Calculated properties

Compound & Symmetry & System & Functional & Remark & Result \\
\hline
zincblende GaAs & No. 216 & Mg_Ga–Si_Ga center, charge 0, Cs symmetry, local vibrational mode: the 2nd highest of 6 & PBEsol at r2SCAN's lattice & - & harmonic wavenumber for a supercell of 64 lattice sites with single-k-point sampling 371 cm-1 \\
Pt2Si & No. 139 & suspended (112)-oriented film, 0.41 nm in thickness,, 2 atomic layers & DFT (r2SCAN) & not checked against measurements & excess energy with respect to bulk at 0 K 0.771 eV/atom; excess energy per unit nominal surface area at 0 K 1.63 J/m^2 \\